DFT results

crystal & symmetry & case & experiment & theory & remark & result \\
\hline
Al$_{2}$PBi & P3m1 & ε$_{biax}$ = +2.4% in the (11-20) plane & - & r2SCAN & - & strain energy per atom 11.12 meV/atom; average in-plane stress (tensile positive) 2.875 GPa \\
ordered W$_{0.5}$Mo$_{0.5}$Se$_{2}$ & - & two-dimensional structure, +3% in-plane biaxial strain & - & SevenNet-0 (machine-learned potential) & - & strain energy per atom 22.71 meV/atom; average in-plane stress (tensile positive) 3.592 N/m \\
GeTaCSn & Pmm2 & pressurized to 15 GPa & - & PBE & - & average volume per atom 17 Å3/atom \\
Ge$_{5}$Si & P3m1 & ε$_{biax}$ = +2% in the (0001) plane & - & PET-MAD-S 1.6 (machine-learned potential) & - & strain energy per atom 7.865 meV/atom; average in-plane stress (tensile positive) 2.745 GPa \\
InAlPSb & Pmm2 & +2% biaxial strain in the (001) plane, other dimensions held & - & HSE06 & - & calculated band gap 0.6 eV \\
rutile-type ZrO$_{2}$ & - & same cell size and shape as SnO$_{2}$ & unstrained ZrO2 (monoclinic, P21/c): highest zone-centre phonon 757 cm⁻¹ (highest Raman-active mode, Raman spectroscopy) & PET-MAD-S 1.6 (machine-learned potential) & without LO-TO splitting & maximum zone-center phonon frequency (no LO-TO splitting) 851 cm^-1 \\
SbTe & P-3m1 & - & - & rVV10 & - & bulk elastic modulus 37 GPa \\
KFe2As2 & I4/mmm & -1.5% uniaxial strain along [110] & - & PBE & - & average transverse strain 0.410 % \\
Sc$_{2}$ZrN$_{2}$S$_{2}$ & P-6m2 & - & - & PBE & - & average electron effective mass 0.82 m₀ \\
GaAlNAs & Pmc21 & - & - & PET-OMat-S (machine-learned potential) & - & energy relative to the ordered Pm structure -17.29 meV/atom \\
intermetallic WTi$_{2}$ & I4/mmm & - & - & PBEsol & - & average volume per atom 16 Å3/atom \\
Si2GeSn & P3m1 & +0.8% uniaxial strain along [11-20] & - & PBE & - & electronic density of states near the Fermi level (within about 0.2 eV) 0.048 states/eV per atom; strain energy per atom 0.517 meV/atom; σ$_{uniaxial}$ (tensile > 0) 0.841 GPa \\
ordered AlSe$_{0.75}$S$_{0.25}$ & P3m1 & - & - & PBE+D3(BJ) & - & directionally averaged hole effective mass (harmonic mean) 0.462 m₀ \\
ordered AlP$_{0.75}$As$_{0.25}$ & Amm2 & under uniaxial strain of +2.4% in the [010] direction & - & r2SCAN & - & directionally averaged hole effective mass (harmonic mean) 0.367 m₀; strain energy per atom 4.792 meV/atom; σ$_{uniaxial}$ (tensile > 0) 3.005 GPa \\
TiSSe & P3m1 & same cell size and shape as HfSSe & - & rVV10 & - & calculated band gap 0.3 eV \\
Bi$_{3}$As$_{5}$O$_{12}$ & P1 & - & - & PBE+D3(BJ) & doubtful & unit cell dimension a 4.559 Å; unit-cell parameter b 5.277 Å; cell parameter along the c axis 13.65 Å \\
intermetallic Cu$_{2}$SnBi & P-6m2 & - & - & MACE-MPA-0 (machine-learned potential) & - & E$_{f}$ 0.0 eV per atom \\
Ga$_{2}$SbCl & P-6m2 & - & - & LDA & - & average volume per atom 26 Å3/atom \\
intermetallic TiTaAl$_{2}$ & C2/m & - & - & r2SCAN & - & calculated band gap 0.0 eV \\
V & Im-3m & ε$_{biax}$ = +1.5% in the (110) plane & - & PBE & - & electronic density of states near the Fermi level (within about 0.2 eV) 1.721 states/eV per atom; ⟨v$_{F}$⟩ 4.015 10⁵ m/s; strain energy per atom 2.955 meV/atom; average in-plane stress (tensile positive) 2.030 GPa \\
In2GaPAs2 & P3m1 & - & - & HSEsol & - & calculated band gap 0.2 eV \\
Ni2B & I4/mcm & +1% biaxial strain in the (100) plane & - & PBE & doubtful & average in-plane stress (tensile positive) 3.836 GPa \\
intermetallic ScPt$_{3}$ & Pm-3m & same cell size and shape as YPt$_{3}$ & - & PW91 & - & electronic density of states near the Fermi level (within about 0.2 eV) 0.747 states/eV per atom; ⟨v$_{F}$⟩ 3.657 10⁵ m/s \\
Ca$_{4}$ZnO$_{5}$ (calcium zinc oxide) & I4/mmm & under uniaxial strain of -0.8% in the [001] direction & - & PBE & - & average transverse strain 0.210 % \\